Simulation summary

Formula	System	Theory	TS distance between the H and Ga atoms that become bonded [Å]	d(C–H) at the TS (bond cleaved) [Å]	Transition-state interatomic distance of the Ga–C bond broken in the reaction, smaller of two values [Å]	R(Ga-C) in the transition-state geometry, longer of the two bonds broken [Å]	Lower bound on the imaginary vibrational wavenumber of the transition state [cm-1]
otherwise clean GaAs(001)–c(4 × 4)-α	reaction C(CH3)3* → H* + CH2C(CH3)2(g) (β-hydride elimination; the group's β H atom goes to a surface Ga atom that is two bonds from its site) at the two atoms of one dimer (Ga-C(CH3)3 and bare As), at the center dimer of a dimer block, 1.28 nm² supercell	r2SCAN+rVV10	1.64	1.83	2.31	3.04	581